DFT results

spin-polarized r2SCAN+rVV10 on geometries relaxed without spin run on short-circuited Pt(111)/wurtzite Al₀.₆₇Sc₀.₃₃N(0001)/Pt(111) capacitor, 8 cation planes thick, ordered alloy with zigzag chains of the rarer cation, fcc Pt strained to fit the film, abrupt single-domain model, with 1/3 N removed for each outermost cation at its top interface, at the top electrode (remark: the same calculation in r2SCAN+rVV10 missed its lab check; includes any change in the interface's bonding) finished: n-type SBH difference between polarization states (away from minus toward the electrode) = 1.31 eV
TASK on r2SCAN+rVV10 geometries run on short-circuited Ir/o-ZrO₂/Ir heterostructure (polar Pca2_1 phase, all layers (111)-oriented), 6 cation planes thick, fcc Ir strained to fit the film, abrupt single-domain model, polarization counted from cubic fluorite (remark: the same calculation in r2SCAN+rVV10 missed its lab check; includes any change in the interface's bonding) finished: n-type SBH difference between polarization states (away from minus toward the electrode) = -0.20 eV
RPBE on r2SCAN+rVV10 geometries run on polar Pca2_1 Hf₀.₅Zr₀.₅O₂(001) slab between the Ti faces of two TiN(111) electrodes shorted together, 8 cation planes thick, ordered alloy, rock-salt TiN strained to fit the film, abrupt single-domain model, polarization counted from cubic fluorite, with 1 O added for each outermost cation at its top interface, at the top electrode (remark: the same calculation in r2SCAN+rVV10 missed its lab check; a band edge is near the Fermi level in r2SCAN+rVV10, so carriers may spill into the film; includes any change in the interface's bonding) finished: n-type SBH difference between polarization states (away from minus toward the electrode) = 1.06 eV
TASK on r2SCAN+rVV10 geometries run on zero-bias MIM junction of FE Hf₀.₅Zr₀.₅O₂(111) (Pca2_1) with Ru(0001) on both sides, 6 cation planes thick, ordered alloy, hcp Ru strained to fit the film, abrupt single-domain model, polarization counted from cubic fluorite, with 1/4 O removed for each outermost cation at its top interface, at the bottom electrode (remark: the same calculation in r2SCAN+rVV10 missed its lab check; includes any change in the interface's bonding) finished: n-type SBH difference between polarization states (away from minus toward the electrode) = -0.25 eV
r2SCAN+rVV10 run on short-circuited Pt/o-HfO₂/Pt heterostructure (polar Pca2_1 phase, all layers (111)-oriented), 6 cation planes thick, fcc Pt strained to fit the film, abrupt single-domain model, polarization counted from cubic fluorite (remark: this method missed its lab check; an electrode reconstructed; includes any change in the interface's bonding) finished: n-type SBH difference between polarization states (away from minus toward the electrode) = -0.12 eV, change in electron barrier height on polarisation reversal (away from the electrode minus towards it, rescaled to a thick film) = -0.11 eV, effective screening length λ_eff = -0.016 angstrom
TASK on r2SCAN+rVV10 geometries run on tetragonal (P4mm) PbTiO₃(001) sandwiched between short-circuited Ir(001) electrodes, 17 cation planes thick, ending in TiO2, fcc Ir strained to fit the film, abrupt single-domain model (remark: the same calculation in r2SCAN+rVV10 missed its lab check; carriers spilled into the film in r2SCAN+rVV10, so barriers and fields reflect a pinned band edge, not the interface; includes any change in the interface's bonding) finished: n-type SBH difference between polarization states (away from minus toward the electrode) = 1.07 eV
r2SCAN+rVV10 run on IrO₂/AlN/IrO₂ stack in short circuit ((0001)-oriented wurtzite film, O-terminated (101) electrodes), 8 cation planes thick, rutile IrO2 strained to fit the film, single domain (remark: this method missed its lab check; an electrode reconstructed; an interface reacted; includes any change in the interface's bonding) finished: n-type SBH difference between polarization states (away from minus toward the electrode) = 0.41 eV, change in electron barrier height on polarisation reversal (away from the electrode minus towards it, rescaled to a thick film) = 0.42 eV, effective screening length λ_eff = 0.014 angstrom
r2SCAN+rVV10 run on zero-bias MIM junction of FE Hf₀.₅Zr₀.₅O₂(001) (Pca2_1) with Mo(110) on both sides, 8 cation planes thick, ordered alloy, bcc Mo strained to fit the film, abrupt single-domain model, polarization counted from cubic fluorite, with 1/2 O removed for each outermost cation at its top interface, at the top electrode (remark: this method missed its lab check; includes any change in the interface's bonding) finished: n-type SBH difference between polarization states (away from minus toward the electrode) = 0.51 eV, change in electron barrier height on polarisation reversal (away from the electrode minus towards it, rescaled to a thick film) = 0.54 eV, effective screening length λ_eff = 0.044 angstrom
RPBE on r2SCAN+rVV10 geometries run on zero-bias MIM junction of FE Hf₀.₅Zr₀.₅O₂(001) (Pca2_1) with W(110) on both sides, 8 cation planes thick, ordered alloy, bcc W strained to fit the film, abrupt single-domain model, polarization counted from cubic fluorite, with 1 O removed for each outermost cation at its top interface, at the top electrode (remark: the same calculation in r2SCAN+rVV10 missed its lab check; includes any change in the interface's bonding) finished: n-type SBH difference between polarization states (away from minus toward the electrode) = 0.93 eV
spin-polarized r2SCAN+rVV10 on geometries relaxed without spin run on tetragonal (P4mm) KNbO₃(001) sandwiched between short-circuited Rh(001) electrodes, 17 cation planes thick, ending in NbO2, fcc Rh strained to fit the film, abrupt single-domain model (remark: the same calculation in r2SCAN+rVV10 missed its lab check; sensitive to the k-mesh; carriers spilled into the film in r2SCAN+rVV10, so barriers and fields reflect a pinned band edge, not the interface; includes any change in the interface's bonding) finished: n-type SBH difference between polarization states (away from minus toward the electrode) = 0.65 eV
r2SCAN+rVV10 run on tetragonal (P4mm) BaTiO₃(001) sandwiched between short-circuited Pt(001) electrodes, 13 cation planes thick, ending in BaO, fcc Pt strained to fit the film, abrupt single-domain model (remark: this method missed its lab check; includes any change in the interface's bonding) finished: n-type SBH difference between polarization states (away from minus toward the electrode) = -0.43 eV, change in electron barrier height on polarisation reversal (away from the electrode minus towards it, rescaled to a thick film) = -0.37 eV, effective screening length λ_eff = -0.048 angstrom
PBEsol on r2SCAN+rVV10 geometries run on TiN/AlN/TiN stack in short circuit ((0001)-oriented wurtzite film, Ti-terminated (111) electrodes), 16 cation planes thick, rock-salt TiN strained to fit the film, abrupt single-domain model (remark: the same calculation in r2SCAN+rVV10 missed its lab check; sensitive to spin; includes any change in the interface's bonding) finished: n-type SBH difference between polarization states (away from minus toward the electrode) = -0.28 eV
PBEsol with a finer k-mesh on r2SCAN+rVV10 geometries run on tetragonal (P4mm) BaTiO₃(001) sandwiched between short-circuited Au(001) electrodes, 17 cation planes thick, ending in TiO2, fcc Au strained to fit the film, abrupt single-domain model (remark: the same calculation in r2SCAN+rVV10 missed its lab check; sensitive to the k-mesh; carriers spilled into the film in r2SCAN+rVV10, so barriers and fields reflect a pinned band edge, not the interface; includes any change in the interface's bonding) finished: n-type SBH difference between polarization states (away from minus toward the electrode) = 0.21 eV
TASK on r2SCAN+rVV10 geometries run on NbN/Al₀.₆₇Sc₀.₃₃N/NbN stack in short circuit ((0001)-oriented wurtzite film, N-terminated (111) electrodes), 8 cation planes thick, ordered alloy with zigzag chains of the rarer cation, rock-salt NbN strained to fit the film, abrupt single-domain model (remark: the same calculation in r2SCAN+rVV10 missed its lab check; the electrode is strained by up to 5.0%; an electrode reconstructed; includes any change in the interface's bonding) finished: n-type SBH difference between polarization states (away from minus toward the electrode) = 0.10 eV
RPBE on r2SCAN+rVV10 geometries run on a shorted capacitor of tetragonal (P4mm) PbTiO3 (001) between Pt(001) electrodes, 17 cation planes thick, ending in TiO2, fcc Pt strained to fit the film, abrupt single-domain model, with Hf in place of all the outermost cations at its top interface, at the bottom electrode (remark: the same calculation in r2SCAN+rVV10 missed its lab check; includes any change in the interface's bonding) finished: n-type SBH difference between polarization states (away from minus toward the electrode) = 0.56 eV
LDA on r2SCAN+rVV10 geometries run on short-circuited Rh/o-HfO₂/Rh heterostructure (polar Pca2_1 phase, all layers (111)-oriented), 6 cation planes thick, fcc Rh strained to fit the film, abrupt single-domain model, polarization counted from cubic fluorite (remark: the same calculation in r2SCAN+rVV10 missed its lab check; includes any change in the interface's bonding) finished: n-type SBH difference between polarization states (away from minus toward the electrode) = -0.08 eV